| Crystal | Symmetry | Theory | Result |
|---|---|---|---|
| Cs3Rh2O4 | Cmcm | r²SCAN | electric field gradient Vzz at Rh -6.63 ×10²¹ V/m²; asymmetry parameter of the electric field gradient at Rh 0.34 |
| RbEuAsS3 | #14 | r2SCAN+rVV10 | spontaneous magnetization 0.52 T |
| V4Rh3Ir | #26 | r²SCAN | magnetization M 0.0 μB/atom |
| NbPt5Zn | P4/mmm | r²SCAN | bare conduction-electron plasma energy Ep 3.93 eV; minimum unscreened plasma energy over polarizations 2.58 eV; αs (opaque sample) 41 %; luminous transmittance T_lum for a 10 nm thin film 9 %; hyperbolic spectral bandwidth Δ(ħω) 0.16 eV; average imaginary part of the interband relative permittivity (800–2500 nm) 21 |
| Ru2TaIn | P4/mmm | r²SCAN | Ru–Ta nearest-neighbor distance 2.69 Å; Ru–In nearest-neighbor distance 2.82 Å |
| CsRb2CrF6 | #2 | HSE06 | calculated energy band gap 6.0 eV |
| ZnRu2O6 | #136 | r²SCAN | mean Bader atomic volume of zinc 8.4 Å^3; mean Bader atomic volume of ruthenium 9.8 Å^3; mean Bader atomic volume of oxygen 11.3 Å^3 |
| BaPtCu | P-6m2 | r²SCAN | Ba 5d partial density of states at the Fermi level per eV per Ba atom 0.28; Pt 5d partial density of states at the Fermi level per eV per Pt atom 0.25; Cu 3d partial density of states at the Fermi level per eV per Cu atom 0.17 |
| Rb2AlBr5 | #107 | r2SCAN+rVV10 | average volume per atom 35 Å3/atom |
| Rb6BrCl2F3 | #12 | r2SCAN+rVV10 | me* (18° from [10−1]) 0.43 m₀; me* (23° from [101]) 0.45 m₀; conduction-band effective mass along b 0.46 m₀ |
| K3CeU2O9 | #156 | r2SCAN+U | energy offset ΔE to the next same-spin valence band 1.10 eV; ΔE to VB top of opposite spin 1.05 eV |
| Nb2TeO8 | #12 | r²SCAN | hole band mass in a direction inclined at 2° to [100] 3.5 m₀; hole effective mass along [010] 4.8 m₀; hole effective mass at 2° from the normal to the ab plane 17 m₀ |
| Rb2PbZnO4 | I-4 | r²SCAN | conduction-band effective mass 0.43 m₀ |
| La3RhSn3 | #12 | r²SCAN | DOS at the Fermi level (SOC included) 0.60 per eV per atom |
| MgSc2HfS6 | #146 | r²SCAN | ΔEf -1.9 eV/atom |
| C20H20N10NiO2S4 | #2 | r2SCAN+rVV10 | abs(CQ) for O 8.58 MHz; highest pure quadrupole resonance frequency of oxygen 2.54 MHz |
| MnFeAl2 | #123 | r²SCAN | mean Bader atomic volume of manganese 15.0 Å^3; mean Bader atomic volume of iron 16.3 Å^3; mean Bader atomic volume of aluminum 11.1 Å^3 |
| C9H6Cd2Cl3N7 | #4 | r2SCAN+rVV10 shifted to the HSE06 gap | long-wavelength refractive index 1.82; clamped-ion dielectric permittivity ε(∞) 3.32; index of refraction at 589 nm 1.87; static electronic birefringence 0.329; 589 nm birefringence 0.384; Abbe number (νd) 22 |
| Ba3Zn2Sb2As2 | C2/m | r2SCAN+rVV10 | modulus of rigidity 24.1 GPa; Young's modulus (Y) 60.0 GPa; Poisson ratio 0.25; mass density 5.67 g/cm3; bulk modulus −V(∂P/∂V) 38.8 GPa; universal anisotropic index 0.60 |
| Ag2Zn2Sn | #127 | r²SCAN | electric field gradient Vzz at Ag 6.28 ×10²¹ V/m²; asymmetry parameter of the electric field gradient at Ag 0.67; electric field gradient Vzz at Zn -2.16 ×10²¹ V/m²; asymmetry parameter of the electric field gradient at Zn 0.40; abs(CQ) for Zn 6.36 MHz; highest pure quadrupole resonance frequency of zinc 1.85 MHz |
| Ti2Mn2Rh2GeSi | #115 | r²SCAN | modulus of rigidity 125 GPa; Young's modulus (Y) 317 GPa; Poisson ratio 0.27; mass density 8.29 g/cm3; bulk modulus −V(∂P/∂V) 231 GPa; universal anisotropic index 0.00 |
| Mg2InGa8 | #123 | r²SCAN | In 5s partial density of states at the Fermi level per eV per In atom 0.12; In 5p partial density of states at the Fermi level per eV per In atom 0.24; Ga 4s partial density of states at the Fermi level per eV per Ga atom 0.10; Ga 4p partial density of states at the Fermi level per eV per Ga atom 0.27 |
| Cs3CrSe4 | Aem2 | HSE06 | calculated Eg (direct) 0.71 eV |
| Ag4Te2SeS5 | Amm2 | r2SCAN+rVV10 | average imaginary part of the interband relative permittivity (800–2500 nm) 5.4 |
| Ag3SnF8 | C222 | HSE06 | calculated bandgap Eg for a single spin orientation 2.94 eV |
| LaRh2Pt | #166 | r²SCAN | interband contribution to ε2 at 0.5 eV 68; interband contribution to ε2 at 0.75 eV 68; interband contribution to ε2 at 1 eV 53; interband contribution to ε2 at 1.25 eV 48; interband contribution to ε2 at 1.5 eV 42; interband contribution to ε2 at 2 eV 26 |
| YTh2P3 | Immm | r²SCAN | calculated SOC-corrected band gap 0.00 eV |
| lithium tetrabromoaluminate | #112 | r2SCAN+rVV10 | ⟨q_Bader⟩(Li) 0.90 e; ⟨q_Bader⟩(Al) 2.36 e; ⟨q_Bader⟩(Br) -0.81 e |
| Na4Sn3S8 | #15 | r²SCAN | K/μ 2.40; longitudinal sound velocity 3.90 km/s; S-wave velocity VS 2.02 km/s; Debye-averaged speed of sound 2.26 km/s; T_Debye 232 K; κph,min 0.52 W/mK |
| SrCa(O2)2 | C2 | r²SCAN | conduction-band density-of-states effective mass 2.9 m₀; Nc at 300 K 1.3e+20 cm^-3; energy separation between the two lowest conduction bands 1.02 eV; mh 1.9 m₀; mdh* 2.2 m₀; effective density of states in the valence band at 300 K 8.2e+19 cm^-3 |
| Na2CrRh2Se6 | #12 | r²SCAN | average volume per atom 22 Å3/atom |
| thallium(III) sulfide | #36 | r2SCAN+rVV10 | conduction-band effective mass 0.31 m₀ |